{"formula": "In2AlN2As", "sg": "Cm", "xc": "LDA", "DOS within ~0.2 eV of EF [states/eV per atom]": 0.149}
{"formula": "VTiTaGe3", "sg": "Imm2", "case": "at 5 GPa", "xc": "LAK", "DOS within ~0.2 eV of EF [states/eV per atom]": 0.675}
{"formula": "Ti2ZrSe5Te", "sg": "P3m1", "case": "(0001) in-plane biaxial strain of -1.5%", "xc": "optPBE-vdW", "DOS within ~0.2 eV of EF [states/eV per atom]": 0.305, "ΔE vs. the undeformed cell [meV atom⁻¹]": 4.014, "mean in-plane normal stress in the tension-positive convention [GPa]": -1.634}
{"formula": "V2Ni3", "sg": "Cmcm", "xc": "PBEsol", "DOS within ~0.2 eV of EF [states/eV per atom]": 1.107, "spin polarization around the Fermi energy [%]": -6.43, "Voigt–Reuss–Hill shear modulus [GPa]": 78.48, "VRH Young's modulus [GPa]": 210.2, "highest spin moment of any atom [μ_B]": 0.434, "ν_VRH": 0.339}
{"formula": "W2Si", "sg": "P-31m", "case": "+1% biaxial strain in the (0001) plane", "xc": "PBEsol", "DOS within ~0.2 eV of EF [states/eV per atom]": 0.414, "ΔE vs. the undeformed cell [meV atom⁻¹]": 1.360, "mean in-plane normal stress in the tension-positive convention [GPa]": 1.052}
{"formula": "Fe5Si", "sg": "P-3m1", "case": "(0001) in-plane biaxial strain of +0.5%", "xc": "WC", "DOS within ~0.2 eV of EF [states/eV per atom]": 0.742, "spin polarization around the Fermi energy [%]": -22.63, "highest spin moment of any atom [μ_B]": 2.374, "ΔE vs. the undeformed cell [meV atom⁻¹]": 0.682, "mean in-plane normal stress in the tension-positive convention [GPa]": 2.315}
{"formula": "Ti4MoGeSi2", "sg": "Imm2", "case": "+1.2% biaxial strain in the (001) plane", "xc": "r2SCAN+SOC", "DOS within ~0.2 eV of EF [states/eV per atom]": 0.577}
{"formula": "Nb3Ru", "sg": "Cmcm", "case": "+3% biaxial strain in the (001) plane", "xc": "r²SCAN", "DOS within ~0.2 eV of EF [states/eV per atom]": 0.582, "ΔE vs. the undeformed cell [meV atom⁻¹]": 25.53, "mean in-plane normal stress in the tension-positive convention [GPa]": 7.987}